* zirconium nitride bromide (space group Pmmn), at 600 kelvin: r2SCAN+rVV10 median velocity of phonons carrying heat along the worst-conducting direction 1.5 km s⁻¹, median heat-carrier lifetime in the least thermally conductive direction 9.8 ps
* barium thioaluminate (space group P4/nbm), at 600 kelvin: r2SCAN+rVV10 κ-weighted median phonon group velocity for transport along the most conductive direction 3.2 km s⁻¹, median lifetime of heat-carrying phonons along the direction of highest thermal conductivity 2.0 ps
* indium beta-alumina (InAl11O17), at 300 kelvin: DFT (r2SCAN) κ-weighted median phonon group velocity for transport along the most conductive direction 3.6 km s⁻¹, median lifetime of heat-carrying phonons along the direction of highest thermal conductivity 4.0 ps
* MnSiO3 (space group P21/c), at 600 K: r2SCAN+U median velocity of phonons carrying heat along the worst-conducting direction 2.6 km s⁻¹, median heat-carrier lifetime in the least thermally conductive direction 4.2 ps
* orthorhombic neodymium(III) sulfide, at 300 kelvin: DFT (r2SCAN) median velocity of phonons carrying heat along the worst-conducting direction 1.9 km s⁻¹, median heat-carrier lifetime in the least thermally conductive direction 11 ps
* Mn3PSe8 (space group R-3m), at 300 kelvin: r2SCAN+rVV10 κ-weighted median phonon group velocity for transport along the most conductive direction 2.1 km s⁻¹, median lifetime of heat-carrying phonons along the direction of highest thermal conductivity 25 ps
* NiGa2Se4 (space group P-3m1), at 300 kelvin: r2SCAN+rVV10 median velocity of phonons carrying heat along the worst-conducting direction 1.3 km s⁻¹, median heat-carrier lifetime in the least thermally conductive direction 150 ps
* DyBi2O4Cl (space group P4/mmm), at 600 K: DFT (r2SCAN) median velocity of phonons carrying heat along the worst-conducting direction 1.4 km s⁻¹, median heat-carrier lifetime in the least thermally conductive direction 11 ps